When a surface Ru atom (bonded to 9 Ru, and to F of the adsorbate; 1.2 Å below the adsorbate-free surface's top heavy atom; one of 2 alike) beside intact adsorbed HfF4 on O(2×2)/Ru(0001) surface with hcp-site O at 1/4 ML coverage (coverage 0.99 per nm²) is calculated with RPBE ΔSCF on r²SCAN+rVV10 geometries (remark: its lab check passed, but had no case like this), the Ru 3d5/2 core-electron binding energy (CEBE) from EF on a scale anchored to one measured line is 279.66 eV and the Ru 3d5/2 binding energy shift relative to the substrate peak is -0.33 eV.

When a surface Ru atom (bonded to 6 Al and 4 Ru, and to Br of the adsorbate; 0.1 Å above the adsorbate-free surface's top heavy atom; one of 2 alike) beside adsorbed atomic Br on bare (110) face of RuAl (coverage 1.00 per nm²) is calculated with r²SCAN ΔSCF on r²SCAN+rVV10 geometries (remark: its lab check passed, but had no case like this; its calibration, in a metal, may not carry over), the Ru 3d5/2 core-electron binding energy (CEBE) from EF on a scale anchored to one measured line is 278.74 eV.